First-principles data

Q: What does ωB97M-V//ωB97X-D3(BJ) give for the reaction RhCl(PF3)2(g) + SiHCl3(g) → Rh(SiCl3)(PF3)2(g) + HCl(g) (remark: not checked against measurements; an atom bridges the metal and another atom in the product)?
A: The reaction enthalpy at 298 K is 1.2 kJ/mol, the Gibbs energy of reaction at 100 °C and 1 bar is 10.3 kJ/mol, the Gibbs energy of reaction at 200 °C and 1 bar is 13.4 kJ/mol, the Gibbs energy of reaction at 300 °C and 1 bar is 16.5 kJ/mol and the Gibbs energy of reaction at 400 °C and 1 bar is 19.6 kJ/mol.

Q: What does PBE0-D3(BJ)//ωB97X-D3(BJ) give for the gas-phase protolysis Cu(P(CH3)3)(acac) + HI → Cu(P(CH3)3)I + Hacac (Hacac: acetylacetone (enol), acac: acetylacetonate) (remark: the same calculation in ωB97M-V missed its lab check on transition metals' reaction enthalpies)?
A: The reaction enthalpy at 298 K is -84.1 kJ/mol.

Q: What does CCSD(T)//ωB97X-D3(BJ) give for the protonolysis reaction WH(CH3)5(g) + H2(g) → WH2(CH3)4(g) + CH4(g) (remark: the same calculation in ωB97M-V missed its lab check on transition metals' reaction enthalpies)?
A: The reaction enthalpy at 298 K is -61.1 kJ/mol.

Task: estimate the CCSD(T)//ωB97X-D3(BJ) result for the gas-phase ligand transfer SiH2Cl2 + Si(CH3)3N(CH3)2 → SiHCl2N(CH3)2 + SiH(CH3)3 (remark: not checked against measurements).
Answer: reaction enthalpy at 298 K -19.7 kJ/mol

Task: estimate the ωB97M-V//ωB97X-D3(BJ) result for the gas-phase ligand exchange Rh(acac)(cod) + Al(CH3)2Cl → Rh(cod)Cl + Al(acac)(CH3)2 (acac: acetylacetonate, cod: 1,5-cyclooctadiene) (remark: not checked against measurements).
Answer: reaction enthalpy at 298 K -40.9 kJ/mol, Gibbs energy of reaction at 100 °C and 1 bar -43.9 kJ/mol, Gibbs energy of reaction at 200 °C and 1 bar -45.2 kJ/mol, Gibbs energy of reaction at 300 °C and 1 bar -46.6 kJ/mol and Gibbs energy of reaction at 400 °C and 1 bar -48.0 kJ/mol

Q: What does PBE0-D3(BJ)//ωB97X-D3(BJ) give for the metathesis reaction ZnCl2 + SiH(CH3)3 → ZnHCl + SiCl(CH3)3 in the gas phase (remark: not checked against measurements)?
A: The reaction enthalpy at 298 K is -4.2 kJ/mol.

Task: estimate the CCSD(T)//ωB97X-D3(BJ) result for the gas-phase reaction CrO2Cl2 + (CH3)2NNH2 → CrO2(CH3N(CH3)NH)Cl + HCl (remark: the same calculation in ωB97M-V missed its lab check on transition metals' reaction enthalpies).
Answer: reaction enthalpy at 298 K -67.6 kJ/mol

Q: What does PW6B95-D3(BJ)//ωB97X-D3(BJ) give for the protonolysis reaction SiH2I2(g) + (CH3)2NNH2(g) → SiHI2NHN(CH3)2(g) + H2(g)?
A: The reaction enthalpy at 298 K is -61.5 kJ/mol.

Q: What does CCSD(T)//ωB97X-D3(BJ) give for the gas-phase ligand exchange YCl3 + AlH(CH3)2 → YHCl2 + Al(CH3)2Cl (remark: not checked against measurements)?
A: The reaction enthalpy at 298 K is 61.2 kJ/mol.

Task: estimate the r2SCAN-D4//ωB97X-D3(BJ) result for the gas-phase abstraction SiH(N(CH3)2)3 + H → SiH(N(CH2)(CH3))(N(CH3)2)2 + H2.
Answer: reaction enthalpy at 298 K -66.8 kJ/mol

Task: estimate the PW6B95-D3(BJ)//ωB97X-D3(BJ) result for the metathesis reaction NiCl2 + GeH4 → NiHCl + GeH3Cl in the gas phase (remark: not checked against measurements).
Answer: reaction enthalpy at 298 K 82.1 kJ/mol

Task: estimate the PBE0-D3(BJ)//ωB97X-D3(BJ) result for the gas-phase protolysis MoHCp(CO)3 + N2H4 → Mo(NH2NH)Cp(CO)3 + H2 (remark: the same calculation in ωB97M-V missed its lab check on transition metals' reaction enthalpies).
Answer: reaction enthalpy at 298 K 84.1 kJ/mol